Simulation summary

r2SCAN+rVV10 predicts that the band of the skeletal bend at N bonded to Al, two C and Hf (mixed with the rock of CH3 bonded to N; the higher in wavenumber of 2 such; one mode per cell) at the reacting site after the step Hf(NMe2)4 → Hf(NMe2)3* + NMe2* on bare Al(111) surface (1.1 nm² supercell) (remark: not checked against measurements; the product may have lower forms) has an infrared band strength per cell for out-of-plane polarisation of 0.5 km/mol.
r2SCAN+rVV10 gives the band of the Hf-F stretch of F bonded to two Hf (mixed with the antisymmetric Hf-F stretch of F bonded to three Hf; the higher in wavenumber of 2 such; 9 modes per cell) on fluorinated monoclinic HfO2(-111), with 18.3 F per nm² (1.3 nm² cell) (remark: not checked against measurements) an infrared band strength per cell for out-of-plane polarisation of 58 km/mol.
DFT-PBEsol gives the band of the Ge-H stretch of GeH bonded to three Si (one mode per cell) at the reacting site before the step H* + H* → H2(g) (at an adatom and the nearest rest atom (Si-H and Ge-H)) on otherwise clean Si(111)-2×2 with adatoms (1.5 nm² supercell) (remark: not checked against measurements) an infrared band strength per cell for out-of-plane polarisation of 9.5 km/mol.
DFT-PBEsol gives the band of the rock of CH2 bonded to C and Zn (mixed with the rock of CH3 bonded to C; one mode per cell) at the reacting site before the step O-H* + O-ZnEt* → (O)2Zn* + C2H6 (earlier: ZnEt2 binds at O-H and loses Et as C2H6) on amorphous InGaZnO4 with 6.9 OH/nm² (1.2 nm² supercell) (remark: not checked against measurements; one small patch, and a learned potential made the glass) an infrared band strength per cell for out-of-plane polarisation of 1.2 km/mol.